D022 NbAl$_3$, (110) in-plane biaxial strain of -1.6%
functional: DFT (r2SCAN)
wavenumber of the lowest-lying optical phonon at the Brillouin zone centre (negative if imaginary): 183.7 cm⁻¹

Sr2PbO4-type Cd$_2$SnO$_4$, +0.75% uniaxial deformation along [001]
functional: DFT (r2SCAN)
wavenumber of the lowest-lying optical phonon at the Brillouin zone centre (negative if imaginary): 77.47 cm⁻¹
orientation-averaged phonon thermal conductivity at room temperature: 6.679 W/m-K
lattice thermal conductivity (κ$_{xx}$ + κ$_{yy}$ + κ$_{zz}$)/3 at room temperature with one isotope per element: 6.748 W/m-K

Ag1 Ga2 Li1 S4 (No. 121)
functional: SevenNet-l3i5 (machine-learned potential)
wavenumber of the lowest-lying optical phonon at the Brillouin zone centre (negative if imaginary): 62.15 cm⁻¹

Ba1 Ca1 Cu2 Si2 (No. 164)
functional: MACE-MPA-0 (machine-learned potential)
wavenumber of the lowest-lying optical phonon at the Brillouin zone centre (negative if imaginary): 78.60 cm⁻¹

As3 Ga2 In2 P1 (No. 160), 2 GPa
functional: DFT-PBEsol
wavenumber of the lowest-lying optical phonon at the Brillouin zone centre (negative if imaginary): 36.04 cm⁻¹

I6 Mg1 Rb1 Sb1 (No. 149), 8 GPa
functional: DFT (r2SCAN)
wavenumber of the lowest-lying optical phonon at the Brillouin zone centre (negative if imaginary): -41.44 cm⁻¹
one-third of the trace of the high-frequency dielectric tensor: 5.443
polarization-averaged long-wavelength refractive index: 2.333
birefringence Δn (n$_e$ − n$_o$): -0.094

Ta2Sn (I4/mmm)
functional: DFT-PBEsol
wavenumber of the lowest-lying optical phonon at the Brillouin zone centre (negative if imaginary): 153.4 cm⁻¹
phonon-limited basal-plane resistivity at room temperature: 21.46 μΩ·cm
ρ$_c$ (phonon-limited, 300 K): 17.44 μΩ·cm
EPC constant λ: 0.309
electron mean free path at room temperature: 8.631 nm

Ca3 Ge4 Sr1 (No. 8)
functional: DFT (r2SCAN)
wavenumber of the lowest-lying optical phonon at the Brillouin zone centre (negative if imaginary): 86.93 cm⁻¹